DFT results

Within DFT (PBEsol), hexagonal VN (P6_3/mmc, #194) is found to have a D(E) averaged from about 0.2 eV below to about 0.2 eV above E_F of 0.356 states/eV per atom.
Within DFT (PBE), cubic BeAu (Pm-3m, #221) is found to have a D(E) averaged from about 0.2 eV below to about 0.2 eV above E_F of 0.241 states/eV per atom and a ⟨v_F⟩ of 12.69 10⁵ m/s.
trigonal Mg2CuPAs (P3m1, #156) was studied in PBEsol+D3, where its D(E) averaged from about 0.2 eV below to about 0.2 eV above E_F equals 0.340 states/eV per atom.
A two-dimensional crystal of HgGaSe2 was studied in DFT (PBEsol), where its D(E) averaged from about 0.2 eV below to about 0.2 eV above E_F equals 0.576 states/eV per atom.
orthorhombic TiMoCSn (Pmm2, #25) was studied in DFT (PBEsol), where its D(E) averaged from about 0.2 eV below to about 0.2 eV above E_F equals 1.092 states/eV per atom and its ⟨v_F⟩ equals 2.275 10⁵ m/s.
Within DFT (PBE), YReRh2Si2 (Cmmm) is found to have a D(E) averaged from about 0.2 eV below to about 0.2 eV above E_F of 0.693 states/eV per atom.
cubic ZnS (Fm-3m, #225) (under 12 GPa) was studied in DFT (PBE) (remark: doubtful), where its D(E) averaged from about 0.2 eV below to about 0.2 eV above E_F equals 0.093 states/eV per atom.
Within SCAN, Ni4SiGe3 (Pm) is found to have a D(E) averaged from about 0.2 eV below to about 0.2 eV above E_F of 0.267 states/eV per atom.
Within DFT (PBE), orthorhombic WMoMnB2 (Cmmm, #65) is found to have a D(E) averaged from about 0.2 eV below to about 0.2 eV above E_F of 0.473 states/eV per atom, a spin polarisation of the electronic states near the Fermi level of 7.83 % and a maximum atom-resolved spin moment of 1.841 μ_B.
Within DFT-LDA, cubic Cu (Fm-3m, #225) is found to have a D(E) averaged from about 0.2 eV below to about 0.2 eV above E_F of 0.304 states/eV per atom and a ⟨v_F⟩ of 10.93 10⁵ m/s.
A two-dimensional crystal of HfMoSe4 (using the VMoSe4 cell parameters) was studied in DFT (PBE), where its D(E) averaged from about 0.2 eV below to about 0.2 eV above E_F equals 0.529 states/eV per atom.
hexagonal Mg2PtPb (P6_3/mmc, #194) was studied in DFT-LDA, where its D(E) averaged from about 0.2 eV below to about 0.2 eV above E_F equals 0.191 states/eV per atom.
tetragonal SnO (-3.6% (001) biaxial strain) was studied in LAK, where its D(E) averaged from about 0.2 eV below to about 0.2 eV above E_F equals 0.062 states/eV per atom.
monoclinic RuRh (C2/m, #12) (+1.6% (100) biaxial strain) was studied in WC, where its D(E) averaged from about 0.2 eV below to about 0.2 eV above E_F equals 1.229 states/eV per atom and its ⟨v_F⟩ equals 4.768 10⁵ m/s.
Within DFT (r2SCAN), B2 RuAl (Pm-3m, #221) (uniaxial strain ∥ [001]: +1.2%) is found to have a D(E) averaged from about 0.2 eV below to about 0.2 eV above E_F of 0.775 states/eV per atom and a ⟨v_F⟩ of 5.657 10⁵ m/s.
Within DFT (r2SCAN), MnPdNi6 (P4/mmm) is found to have a D(E) averaged from about 0.2 eV below to about 0.2 eV above E_F of 0.932 states/eV per atom, a spin polarisation of the electronic states near the Fermi level of -68.75 % and a maximum atom-resolved spin moment of 3.667 μ_B.
trigonal Co5Ni2Cu (P3m1, #156) (using the Co5Ag2Cu cell parameters) was studied in DFT (PBEsol), where its D(E) averaged from about 0.2 eV below to about 0.2 eV above E_F equals 1.058 states/eV per atom, its spin polarisation of the electronic states near the Fermi level equals -67.07 % and its maximum atom-resolved spin moment equals 1.819 μ_B.
monoclinic Pt3Ni3Ge2Si (Pm, #6) (-4.5% biaxial strain in (001), no Poisson relaxation) was studied in DFT (PBE), where its D(E) averaged from about 0.2 eV below to about 0.2 eV above E_F equals 0.228 states/eV per atom.
Within DFT (PBE), hexagonal TiMoN2 (P-6m2, #187) (-1% (10-10) biaxial strain) is found to have a D(E) averaged from about 0.2 eV below to about 0.2 eV above E_F of 0.358 states/eV per atom, a ⟨v_F⟩ of 2.083 10⁵ m/s, a strain energy of 4.409 meV per atom and an average of the two in-plane principal stresses (tension taken as positive) of -7.055 GPa.
Within DFT (PBE), hexagonal HfTiN2 (P-6m2, #187) is found to have a D(E) averaged from about 0.2 eV below to about 0.2 eV above E_F of 0.281 states/eV per atom and a ⟨v_F⟩ of 4.852 10⁵ m/s.
Within DFT (r2SCAN), Au4PbSnP4 (Amm2) is found to have a D(E) averaged from about 0.2 eV below to about 0.2 eV above E_F of 0.330 states/eV per atom.
tetragonal NbCo2Ni (P4/mmm, #123) was studied in WC, where its D(E) averaged from about 0.2 eV below to about 0.2 eV above E_F equals 0.655 states/eV per atom, its ⟨v_F⟩ equals 2.434 10⁵ m/s, its spin polarisation of the electronic states near the Fermi level equals -51.15 % and its maximum atom-resolved spin moment equals 0.395 μ_B.
trigonal Sn5C3Ge2 (P3m1, #156) was studied in DFT (PBEsol), where its D(E) averaged from about 0.2 eV below to about 0.2 eV above E_F equals 0.216 states/eV per atom.
Within BLYP, tetragonal V2Ir3Cu3 (P-4m2, #115) (under 10 GPa) is found to have a D(E) averaged from about 0.2 eV below to about 0.2 eV above E_F of 0.981 states/eV per atom.
A sheet of ZrTaSe4 (+3.2% biaxial strain in its plane) was studied in PW91, where its D(E) averaged from about 0.2 eV below to about 0.2 eV above E_F equals 0.469 states/eV per atom, its strain energy equals 20.29 meV per atom and its mean in-plane stress (σ_xx + σ_yy)/2 (negative in compression) equals 2.414 N/m.
orthorhombic Si4GeSn3 (Cmm2, #35) (-0.8% (001) biaxial strain) was studied in revTPSS, where its D(E) averaged from about 0.2 eV below to about 0.2 eV above E_F equals 0.050 states/eV per atom, its strain energy equals 1.069 meV per atom and its average of the two in-plane principal stresses (tension taken as positive) equals -0.870 GPa.
CaF2-type NiSi2 (-2.4% biaxial strain in (110), no Poisson relaxation) was studied in DFT (PBE), where its D(E) averaged from about 0.2 eV below to about 0.2 eV above E_F equals 0.294 states/eV per atom, its ⟨v_F⟩ equals 6.417 10⁵ m/s, its strain energy equals 16.90 meV per atom and its average of the two in-plane principal stresses (tension taken as positive) equals -8.977 GPa.
Within PBE+D3(BJ), In2O (Pn-3m) is found to have a D(E) averaged from about 0.2 eV below to about 0.2 eV above E_F of 0.552 states/eV per atom, a C11 of 62.69 GPa, a C12 of 42.04 GPa and a C44 of -20.17 GPa.
Within DFT-LDA, WMo (Cmmm) (+1.6% biaxial strain in the (100) plane) is found to have a D(E) averaged from about 0.2 eV below to about 0.2 eV above E_F of 0.560 states/eV per atom, a ⟨v_F⟩ of 7.701 10⁵ m/s and an average of the two in-plane principal stresses (tension taken as positive) of 8.889 GPa.
Within DFT (r2SCAN), L12-ordered CuPt3 is found to have a D(E) averaged from about 0.2 eV below to about 0.2 eV above E_F of 0.817 states/eV per atom.
rhombohedral IrCu (R-3m, #166) (using the CoCu cell parameters) was studied in DFT (PBE), where its D(E) averaged from about 0.2 eV below to about 0.2 eV above E_F equals 0.929 states/eV per atom and its ⟨v_F⟩ equals 4.319 10⁵ m/s.
tetragonal MgAl2O4 (I4/mmm, #139) was studied in DFT (PBE) (remark: doubtful), where its D(E) averaged from about 0.2 eV below to about 0.2 eV above E_F equals 0.049 states/eV per atom.